Computed values

F diffusion along the coincidence interface of Cu(111) with bcc Ta(110), 14:10 coincidence cell, rotation angle 10.2°, Ta strained by 3.1% and -2.7% by GGA-PBEsol (remark: the same calculation in r2SCAN missed its lab check; an idealized interface) => F_Cu–V_Cu pair migration barrier along [-101] 1.58 eV, F_Cu–V_Cu pair migration barrier along [1-21] 1.58 eV, interstitial F migration energy along [-101] 1.39 eV, interstitial F migration energy along [1-21] 1.39 eV